DFT results

Crystal & Space group & Case & Functional & Remark & Result \\
\hline
orthorhombic AlCu$_3$ & Pmmn, no. 59 & Al_Cu–Cu_i defect pair, lowest in energy among such arrangements found, b axis longer than a & r2SCAN + dilute-defect thermodynamics & not checked against measurements & Arrhenius formation energy at 300 °C at exact stoichiometry 3.46 eV; apparent defect formation energy at 300 °C, 0.2 at.% excess Al 3.20 eV; apparent defect formation energy at 300 °C, 0.2 at.% excess Cu 3.72 eV \\
HfSi & Pnma & interstitial Si, in an open site, not as a dumbbell, lowest such form found & r2SCAN + dilute-defect thermodynamics & not checked against measurements & Arrhenius formation energy at 300 °C at exact stoichiometry 4.86 eV; apparent defect formation energy at 300 °C, 0.2 at.% excess Hf 7.12 eV; apparent defect formation energy at 300 °C, 0.2 at.% excess Si 3.13 eV \\
orthorhombic palladium monosilicide (PdSi) & Pnma, no. 62 & Si_Pd–Pd_i defect pair, lowest-energy configuration found & PBEsol + dilute-defect thermodynamics & not checked against measurements & Arrhenius formation energy at 300 °C at exact stoichiometry 2.65 eV; apparent defect formation energy at 300 °C, 0.2 at.% excess Pd 3.46 eV; apparent defect formation energy at 300 °C, 0.2 at.% excess Si 1.82 eV \\
TiSi2 & Cmcm & interstitial Si, in an open site, not as a dumbbell, lowest such form found & r2SCAN + dilute-defect thermodynamics & not checked against measurements & Arrhenius formation energy at 300 °C at exact stoichiometry 4.26 eV; apparent defect formation energy at 300 °C, 0.2 at.% excess Si 3.81 eV; apparent defect formation energy at 300 °C, 0.2 at.% excess Ti 5.09 eV \\
Al3Zr & I4/mmm & Al on Zr's site, D023 structure & RPBE + dilute-defect thermodynamics & not checked against measurements & Arrhenius formation energy at 300 °C at exact stoichiometry 1.84 eV; apparent defect formation energy at 300 °C, 0.2 at.% excess Al -0.01 eV; apparent defect formation energy at 300 °C, 0.2 at.% excess Zr 3.27 eV \\
cubic trimolybdenum silicide (Mo$_3$Si) & Pm$\bar{3}$n, no. 223 & molybdenum on the silicon site & RPBE + dilute-defect thermodynamics & not checked against measurements & Arrhenius formation energy at 300 °C at exact stoichiometry 1.71 eV; apparent defect formation energy at 300 °C, 0.2 at.% excess Mo 0.00 eV; apparent defect formation energy at 300 °C, 0.2 at.% excess Si 3.42 eV \\
cubic AlZr$_3$ & Pm$\bar{3}$m, no. 221 & aluminum-site vacancy & RPBE + dilute-defect thermodynamics & the same calculation in r2SCAN missed its lab check on diffusion in compounds & Arrhenius formation energy at 300 °C at exact stoichiometry 2.15 eV; apparent defect formation energy at 300 °C, 0.2 at.% excess Al 2.74 eV; apparent defect formation energy at 300 °C, 0.2 at.% excess Zr 1.55 eV \\
orthorhombic yttrium monosilicide (YSi) & Cmcm, no. 63 & silicon on the yttrium site, lowest-energy configuration found & PBEsol + dilute-defect thermodynamics & not checked against measurements & Arrhenius formation energy at 300 °C at exact stoichiometry 2.51 eV; apparent defect formation energy at 300 °C, 0.2 at.% excess Si -0.01 eV; apparent defect formation energy at 300 °C, 0.2 at.% excess Y 7.10 eV \\